DFT results

- orthorhombic ordered PbGe0.25Sn0.75 (Cmm2), +1.2% [001] uniaxial strain: PET-MAD-S 1.6 (machine-learned potential) (remark: without LO-TO splitting) ω_max(Γ) 199 cm⁻¹
- orthorhombic ordered Zn0.25Cd0.25Hg0.5Se0.25Te0.75 (Pmm2): PBEsol+D3 (remark: without LO-TO splitting) ω_max(Γ) 213 cm⁻¹
- tetragonal Ag2CdGeTe4 (I-4): GGA-PBEsol (remark: without LO-TO splitting) ω_max(Γ) 208 cm⁻¹
- diamond (carbon), sheared by +1.12% between the [001] and [110] axes: PET-OMAD-S (machine-learned potential) (remark: without LO-TO splitting) ω_max(Γ) 1296 cm⁻¹; vs expt.: unstrained C (diamond, Fd-3m): highest zone-centre phonon 1332 cm⁻¹ (single crystal, T2g, Raman)
- half-Heusler TiIrAs (F-43m), at 4 GPa: HSE (remark: without LO-TO splitting) ω_max(Γ) 273 cm⁻¹
- stannite Cu2ZnSiTe4 (I-42m), +0.75% uniaxial strain along [110]: r²SCAN (remark: without LO-TO splitting) ω_max(Γ) 345 cm⁻¹
- tetragonal NbSi2Ti2 (P4/mbm), -1.5% [110] uniaxial strain: GGA-PBEsol (remark: without LO-TO splitting) ω_max(Γ) 483 cm⁻¹
- cubic CaF6W (Fm-3m): DFT-LDA (remark: without LO-TO splitting) ω_max(Γ) 705 cm⁻¹
- monoclinic Hf3Se8Sn (P2): MACE-MPA-0 (machine-learned potential) (remark: without LO-TO splitting) ω_max(Γ) 195 cm⁻¹
- cubic AgSbSn (F-43m): r²SCAN (remark: doubtful: differences from other cells or methods may come from unequal k-meshes, smearings or other settings; without LO-TO splitting) ω_max(Γ) 105 cm⁻¹
- monoclinic ordered Ba0.5Sr0.5ScSe3 (Cm): GGA-PBEsol (remark: without LO-TO splitting) ω_max(Γ) 270 cm⁻¹
- trigonal Pt2RhSn2 (P-3m1), with the lattice vectors of RhPt2Ga2: SevenNet-l3i5 (machine-learned potential) (remark: without LO-TO splitting) ω_max(Γ) 270 cm⁻¹